DFT (PBE) gives Ca2NH (space group #164) (+1.5% shear deformation between [11-20] and [1-100]) (remark: doubtful) a lowest optical-branch frequency at the BZ center (negative for an imaginary mode) of 158.4 cm⁻¹.

HSE06 hybrid DFT gives a sheet of ZrSSe a calculated lowest direct band-gap energy E_dir of 2.081 eV.